According to r2SCAN+rVV10, the (101) Cu2MgSiSe4 surface (I-4) has a surface energy σ of 0.58 J m⁻².
According to r2SCAN+rVV10, the (011) Tl2MnCl4 surface (P21/m) has a surface energy σ of 0.17 J m⁻².
According to r2SCAN+rVV10, the (101) surface of Mg2ZnTe3 (Cc) has a surface energy σ of 0.45 J m⁻².
According to r2SCAN, the (201) W3Al2Si4 surface (C2) has a surface energy σ of 2.28 J m⁻².
According to r2SCAN, the (11-20) Ag8InGa7O16 surface (R-3m) has a surface energy σ of 1.03 J m⁻².
According to r2SCAN, the (114) surface of BeP2 (I41/amd) has a surface energy σ of 1.15 J m⁻².
According to r2SCAN+D4, the (010) NbTe3 surface (Cmcm) has a surface energy σ of 0.20 J m⁻².
At the r2SCAN+rVV10 level, the (112) Rh2NbIn surface (I4/mmm) shows a surface energy σ of 1.94 J m⁻².
According to r2SCAN, the (12-1) surface of KVOF4 (P21/c) has a surface energy σ of 0.15 J m⁻².
According to r2SCAN, the (10-10) Sc3CuAl3Ge2 surface (P-62m) has a surface energy σ of 1.24 J m⁻².
At the r2SCAN level, the (310) Sc3Si surface (P42/n) shows a surface energy σ of 1.43 J m⁻².
According to r2SCAN+rVV10, the (0001) SrAlGeH surface (P3m1) (remark: may be polar) has a surface energy σ of 0.93 J m⁻².
According to r2SCAN, the (11-1) Ir7MoN16 surface (P1) has a surface energy σ of 1.50 J m⁻².
According to r2SCAN, the (001) La6CoPb2 surface (Amm2) has a surface energy σ of 0.80 J m⁻².
According to r2SCAN, the (102) surface of LiMg24Ni7O32 (P4/mmm) (remark: may be polar) has a surface energy σ of 1.78 J m⁻².
According to r2SCAN, the (10-13) surface of Mn3Pt (P63/mmc) has a surface energy σ of 1.74 J m⁻².
At the r2SCAN level, the (010) Ba2Pd8As surface (Amm2) shows a surface energy σ of 1.04 J m⁻².
According to r2SCAN, the (001) Li15AgTa16O48 surface (P-1) has a surface energy σ of 0.63 J m⁻².
According to r2SCAN, the (211) NiAl2 surface (I4/mmm) (no spin) has a surface energy σ of 1.77 J m⁻².
At the PBEsol level, the (111) surface of Heusler Ni2TiGa (Fm-3m) (no spin) shows a surface energy σ of 2.27 J m⁻².
According to r2SCAN, the (01-12) Zr6ON surface (R32) has a surface energy σ of 1.95 J m⁻².
At the r2SCAN level, the (10-11) surface of BaSiO3 (R-3m) shows a surface energy σ of 0.26 J m⁻².
According to r2SCAN, the (311) CoPd6Cu surface (Fm-3m) has a surface energy σ of 1.73 J m⁻².
According to r2SCAN+rVV10, the (10-11) Sc5Te3 surface (P63/mcm) has a surface energy σ of 0.96 J m⁻².
At the r2SCAN+rVV10 level, the (110) La2PbTe surface (P4/mmm) shows a surface energy σ of 0.67 J m⁻².
According to r2SCAN, the (31-1) surface of BeSnAsP (Cc) has a surface energy σ of 0.93 J m⁻².
At the r2SCAN level, the (11-1) surface of Ta3Ni7 (P-1) (no spin) shows a surface energy σ of 2.84 J m⁻².
According to r2SCAN, the (201) Nb2Al surface (P42/mnm) has a surface energy σ of 2.49 J m⁻².
According to r2SCAN, the (110) Hf2Pd2Au surface (Cmcm) has a surface energy σ of 1.82 J m⁻².
At the r2SCAN level, the (021) NaV3O7 surface (C2) (remark: may be polar) shows a surface energy σ of 0.71 J m⁻².
According to r2SCAN+U, the (010) beta′-molybdic anhydride surface has a surface energy σ of 0.30 J m⁻².
At the r2SCAN level, the (0001) Ta2V3Si surface (P63/mmc) shows a surface energy σ of 2.91 J m⁻².